DFT results

AgMg4ScS6 (space group Fddd); DFT (r2SCAN); magnetization M: 0.00 Bohr magnetons per atom
K$_{2}$Se$_{3}$ (space group No. 64); DFT (r2SCAN); magnetization M: 0.00 Bohr magnetons per atom
K2SnSi3O9·H2O (space group P212121); DFT (r2SCAN); magnetization M: 0.00 Bohr magnetons per atom
Fe3Co2Ga3 (space group Cmmm); DFT (r2SCAN); magnetization M: 1.14 Bohr magnetons per atom